First-principles data

## HfPtS4 (space group P2/m), +2.4% biaxial strain in the (100) plane, other dimensions held
HSE06@PBE results
calculated minimum direct band gap: 1.841 eV

## MnZnTe2 (space group Cm, No. 8)
PBEsol+U results
maximum site-projected spin moment: 4.460 μ_B